Simulation summary

FrScO2 (space group Pna21, orthorhombic) was studied in DFT-r2SCAN, where its nearest neighbours (Sc–O) equals 1.98 Å and its nearest neighbours (Fr–O) equals 3.15 Å.
Within DFT-r2SCAN, Zr2V4Zn3C3 (space group C2/c, monoclinic) is found to have a plasma frequency of 1.89 eV, a rms Fermi velocity of 2.02 ×10⁵ m/s, a resistivity times mean free path of 30.0 ×10⁻¹⁶ Ω m², a lowest plasma frequency of 1.72 eV, a highest plasma frequency of 2.14 eV and a resistivity times mean free path along best axis of 24.1 ×10⁻¹⁶ Ω m².
Within DFT-r2SCAN, Mg4PdAg2In (space group R-3m, rhombohedral) is found to have a plasma frequency of 7.28 eV, a rms Fermi velocity of 11.7 ×10⁵ m/s, a resistivity times mean free path of 11.1 ×10⁻¹⁶ Ω m², a lowest plasma frequency of 6.98 eV, a highest plasma frequency of 7.42 eV and a resistivity times mean free path along best axis of 10.7 ×10⁻¹⁶ Ω m².
Mg13Ag2 (space group P-1) was studied in DFT-r2SCAN, where its elastic constant (C45) equals 3.5 GPa, its elastic constant (C46) equals 6.0 GPa and its elastic constant (C56) equals -0.2 GPa.